Computed values

r²SCAN+rVV10 predicts that tetragonal Ca1 La4 Se5 (I4/m) has a plasma frequency of 4.07 eV, a rms Fermi velocity of 5.97 ×10⁵ m/s, a resistivity times mean free path of 18.9 ×10⁻¹⁶ Ω m², a lowest plasma frequency of 3.77 eV, a highest plasma frequency of 4.61 eV and a resistivity times mean free path along best axis of 15.1 ×10⁻¹⁶ Ω m².
r²SCAN+rVV10 predicts that monoclinic B1 Ba1 Bi1 Se4 (P21/m) has a calculated least direct gap of 1.52 eV and a calculated band gap with spin-orbit coupling of 1.11 eV.
r²SCAN gives Rb2CdO2 (Pbcn) a mean Bader basin volume (Rb) of 25.7 Å³, a mean Bader basin volume (Cd) of 18.8 Å³ and a mean Bader basin volume (O) of 17.8 Å³.
r²SCAN gives tetragonal C1 N1 O1 Zr6 (P42nm) a nearest neighbours (Zr–N) of 2.26 Å, a nearest neighbours (Zr–C) of 2.27 Å and a nearest neighbours (Zr–O) of 2.29 Å.
r²SCAN gives Y2Ni4GaSn3 (P-4m2) an elastic constant (C11) of 167 GPa, an elastic constant (C12) of 71.8 GPa, an elastic constant (C13) of 99.3 GPa, an elastic constant (C33) of 151 GPa, an elastic constant (C44) of 0.8 GPa and an elastic constant (C66) of 31.7 GPa.
r²SCAN+rVV10 shifted to the HSE06 gap gives Rb3TbAc2Se6 (C2/m) (remark: 4f levels left out) an onset of direct absorption at 1 per μm of 3.42 eV, a calculated onset above band gap of 0.32 eV, an onset of direct absorption at 10 per μm of 3.59 eV, a direct absorption at 589 nm of 0.00 per μm and an efficiency of an ideal solar cell 0.5 μm thick by direct absorption of 1.5 %.
r²SCAN gives tetragonal Lu1 Si1 Ti1 (P4/nmm) a permittivity at 633 nm (ε1) of 12 and a permittivity at 633 nm (ε2) of 17.
r²SCAN+U shifted to the HSE06 gap gives trigonal Mn3 Nb2 O9 Zn1 (P3c1) a refractive index at long wavelengths of 2.17, an electronic permittivity of 4.69, a refractive index at 589 nm of 2.24, a birefringence at long wavelengths of 0.108, a birefringence at 589 nm of 0.123 and a Abbe number of 20.